At the r2SCAN+rVV10 level, a (310)-oriented Al2SrTe4 surface (P4/nbm, #125) shows a surface energy of 0.4 J/m2.

According to DFT-PBEsol, a (130)-oriented ordered TiGe0.5Si1.5 surface (C2221, #20) has a surface energy of 1.9 J/m2.

At the DFT (r2SCAN) level, the (110) surface of V3W4Mo4 (C2/m) shows a surface energy of 3.4 J/m2.

According to DFT (r2SCAN), the (023) surface of Zr3AlC (Cmcm) has a surface energy of 2.0 J/m2.

At the DFT (r2SCAN) level, the (101) surface of CaBe8Cd7Sn16P32 (P-4) shows a surface energy of 0.8 J/m2.

At the r2SCAN+rVV10 level, a (010)-oriented Cu2PbS2 surface (Pnma, #62) shows a surface energy of 0.6 J/m2.

At the DFT (r2SCAN) level, a (110)-oriented ordered Hf0.5Ti0.5O2 surface (Cmmm, #65) shows a surface energy of 1.2 J/m2.

At the DFT (r2SCAN) level, a (10-1)-oriented CdHg3Mg8Se12 surface (P1, #1) shows a surface energy of 0.4 J/m2.

At the r2SCAN+rVV10 level, the (11-20) surface of DyBiSe3 (R3m) shows a surface energy of 0.8 J/m2.

At the r2SCAN+rVV10 level, a (001)-oriented CuTeTl surface (P21/m, #11) shows a surface energy of 0.2 J/m2.

According to DFT-PBEsol, a (10-13)-oriented Ga4In2O9 surface (P-3c1, #165) has a surface energy of 1.3 J/m2.

At the DFT (r2SCAN) level, a (001)-oriented AuLaSi3Sr surface (Fmmm, #69) shows a surface energy of 1.2 J/m2.

According to r2SCAN+rVV10, a (312)-oriented Mg7Tl5 surface (Cmmm, #65) has a surface energy of 0.6 J/m2.

According to r2SCAN+rVV10, a (310)-oriented Ba2Li6Mg surface (C2/m, #12) has a surface energy of 0.5 J/m2.

At the DFT (r2SCAN) level, a (011)-oriented CoNi2Ti surface (Amm2, #38) shows a surface energy of 2.6 J/m2.

At the DFT (r2SCAN) level, the (111) surface of MAB phase Mn2AlB2 (Cmmm) shows a surface energy of 2.1 J/m2.